Calculated properties

Q: What does DD-r2SCAN give for Ga at the Mg position neighboring Ti at the Mg position in MgO (charge-state-specific ground-state geometry) (remark: the pair may not be bound; not checked against measurements)?
A: The ΔV_rel (q = +2, EF = EV) is 3.0 Å3 and the relaxation volume (charge state +2, electron reservoir at the CBM) is 23.8 Å3.